DFT results

1. 1L-WSe₂, one impact of a neutral 25 eV Xe atom, incident along the normal, aimed at a point 0.1 Å from the highest W atom, on a line that passes 1.84 Å from Se at the top and 1.87 Å from Se at the top, slab at 0 K, at the moment of the greatest force on the projectile: r2SCAN molecular dynamics (remark: one trajectory, not a mean) force on the incident particle 21.0 eV/Å, projectile–Se nearest-neighbor distance 2.31 Å, depth of the impinging particle referenced to the topmost atom of the host (positive downwards) -1.02 Å, kinetic energy (KE) of the impinging particle 7.26 eV
2. Si(111), with one CH3 on each top Si atom, one impact of a neutral 25 eV Ar atom, incident along the normal, aimed at a point 0.1 Å from the highest Si atom, on a line that passes 0.96 Å from H 2.3 Å above the top and 0.99 Å from H 2.3 Å above the top, slab at 0 K, depths below the host's highest atom, negative above it: r2SCAN molecular dynamics (remark: one trajectory, not a mean) instantaneous slab kinetic energy (t = 112.8 fs) 7.41 eV, instantaneous slab kinetic energy (t = 153.6 fs) 4.61 eV, instantaneous slab kinetic energy (t = 194.1 fs) 3.92 eV, instantaneous slab kinetic energy (t = 234.5 fs) 3.58 eV, instantaneous slab kinetic energy (t = 275.1 fs) 4.97 eV, instantaneous slab kinetic energy (t = 315.1 fs) 5.04 eV
3. a Ge dangling bond (backed by two Si and one Ge) near the interface of SiO2 on relaxed Si0.75Ge0.25(001), 0.9 Å into the Si0.75Ge0.25 from interface 1, total charge 0, reaction: Ge• + NH3 → Ge-NH2 + H: r2SCAN (remark: one path at one site in one model; the bonds that change differ from those named; the released atom ends up bonded, not free; only H's modes are counted, with one too many at the saddle; not checked against measurements) zero-point energy contribution to the forward reaction barrier for hydrogen (¹H) -0.224 eV, ΔZPE of the forward barrier for D -0.159 eV, zero-point vibrational energy correction to the reverse activation barrier, ordinary hydrogen (¹H) -0.057 eV, zero-point energy correction to the reverse barrier for deuterium -0.040 eV, ZPE correction to ΔE_rxn with ordinary hydrogen (protium) -0.167 eV, reaction ZPE change, products minus reactants, with D -0.118 eV
4. phosphorus- and lithium-doped TiO₂ anatase (3 P and 1 Li in place of titanium in 16 formula units), energetically preferred among sampled configurations, mechanically free, P1 structure: r2SCAN+rVV10 (remark: not checked against measurements) average length of the bonds to titanium 1.917 Å, d_min of Ti bonds 1.760 Å, CN_eff(Ti) 5.2, largest deviation of Ti from its ideal lattice site 0.57 Å, average length of the bonds to phosphorus 1.534 Å, d_min of P bonds 1.502 Å
5. amorphous In-Ga-Zn oxide (In:Ga:Zn = 3:2:1), In atom (bonded to 5 O at 2.07 to 2.19 Å) (the higher in coupling of 2 such), defect-free, quenched sample 6: r2SCAN (remark: such values missed their lab check, which had only other elements; a learned potential made the glass) C_Q(¹¹⁵In) 163 MHz, ηQ 0.74
6. a parallel bilayer of MgCl2 on PtS2 in AbC AbC stacking, sites lettered from the bottom, anions in capitals, strained to a common lattice: rev-vdW-DF2 with spin-orbit coupling (remark: not checked against measurements) computed E_gap 1.64 eV
7. a-Si₂N₂O with coverages of 1.7 nm⁻² for NH₂, 3.4 nm⁻² for OH and 3.4 nm⁻² for NH, etch step (*N)(*O)2Si(NH2) + H2O(g) → (*O)2Si(NH2)(OH) + *NH (H2O breaking the Si-N back bond), at the Si atom initially bonded to two O (1.63, 1.64 Å) and two N (1.71, 1.72 Å), 1.72 Å bond cleaved, 1.18 nm² surface cell: rev-vdW-DF2//r2SCAN+rVV10 (remark: not checked against measurements; one patch of a glass that a learned potential made; one site of one small amorphous model; the surface is metastable, as it has a lower form) E_ads of the reactant (negative if bound) -0.85 eV, reaction energy E_rxn of product formation at the best site located, referenced to infinitely separated reactants 0.02 eV
8. perovskite superlattice with BaTiO₃ and BaZrO₃ layered parallel to the (110) plane, 3 and 1 cation planes in turn, stress-free, space group Pmm2, pseudocubic axes a ≤ b: LDA (remark: the same calculation in PBEsol on the r2SCAN+rVV10 structure missed its lab check) ε∞,aa 5.94, high-frequency dielectric constant along b 5.94, optical dielectric constant along the c axis 5.39
9. body-centered tetragonal NbO₂ in I4₁/a, point defect Naᵢ: DD-RSH-CAM (remark: a lower state may be missing; this method missed its lab check on levels) emission FWHM at 300 K for hole capture in charge state 0 0.40 eV
10. cubic Y2O3 in Ia-3, N on O's site next to interstitial H, charge -1, spin 1/2, about C1 symmetry, nucleus: Y with 6 O at 2.24 to 2.39 Å, 3.78 Å from the atom with the most spin: DD-PBE0 on HSE06 geometries (remark: hardly checked against measurements for such a metal; this charge is never the stable one; the orbital term is left out, and may be large; the isotropic part lacks core polarization) isotropic part of the ⁸⁹Y hyperfine tensor -25.8 MHz, ⁸⁹Y uniaxial hyperfine constant (A∥ − a_iso)/2 -2.93 MHz
11. W2C in P-31m, dissolved Zr, rich limits set by the pure elements or spontaneous vacancies, ignoring other compounds: optB86b-vdW on r2SCAN geometries (remark: the same calculation in r2SCAN missed its lab check) activation energy for W-vacancy-mediated diffusion at equilibrium under W-rich conditions, referenced to the most stable site 4.69 eV, equilibrium activation energy Q for diffusion via W vacancies in the C-rich limit, measured from its lowest-energy site 4.61 eV
12. N₂H₄(ad) → 2 NH₂(ad) on Mo(110) (C₆H₆ precoverage: 1.7 nm⁻²), surface cell area 1.75 nm²: harmonic transition-state theory on RPBE//rev-vdW-DF2 log10 of the rate constant of the forward reaction in s⁻¹ at 200 °C 11.6, log10 of the rate constant of the forward reaction in s⁻¹ at 300 °C 11.9, log10 of the rate constant of the forward reaction in s⁻¹ at 400 °C 12.2, log10 of the site-normalized backward rate constant in s⁻¹ at unit coverages, 300 °C -11.1
13. hydroxylated rutile SnO2(110), with 4.7 terminal OH and 4.7 bridging OH per nm², reaction O-SnI3* + H2O → O-SnI2(OH)* + HI (co-reactant's ligand exchange; following O-H* + SnI4 → O-SnI3* + HI; the grafted Sn is bonded to one O and one OH of the surface), 1.29 nm² supercell: r2SCAN+rVV10 (remark: sensitive to the slab's thickness) Δμz per cell (z outward, surface after the step minus surface before, any gaseous product removed) 0.06 e Å
14. third intermediate in the aqueous cleavage of the B-N bond of B(NH2)(OH)-NHB(NH2)2 (a cluster model of boron nitride) by water, 3 further explicit waters, in pure water, associative path; at this point: adduct: B3LYP-D4/C-PCM r(B–N_leaving) 1.620 Å
15. bare GaAs(111)A-(2×2), reaction Zn(CH3)2(g) → ZnCH3* + CH3* (dissociative adsorption; ZnCH3 goes to the As atom and CH3 to the Ga atom) at two bonded surface atoms (bare Ga and bare As), 1.66 nm² surface cell: r2SCAN+rVV10 net Bader charge of the reacting Ga atom at the saddle point 0.81 e, net Bader charge of the reacting As atom at the saddle point -0.74 e, net Bader charge of the reacting Zn atom at the saddle point 0.77 e, net Bader charge of the reacting C atom at the saddle point -0.48 e
16. bond scission in Co(CH₂CHCH₂)(CO)₃* to give Co(CO)₃* and CH₂CHCH₂* on Si-terminated CoSi₂(111) with a pre-existing Co adlayer of 6.1 atoms per nm², surface cell area 1.49 nm²: RPBE//rev-vdW-DF2 (remark: the barrier may be far too high, as the path may not begin at the reactant's lowest pose; a lower path, on which other bonds change too, may exist; only an estimate, as no saddle converged; it binds differently on the clean surface; the clean surface's value is doubtful) coverage-induced shift of the transition-state energy from its clean-surface value, both relative to the gas phase -1.21 eV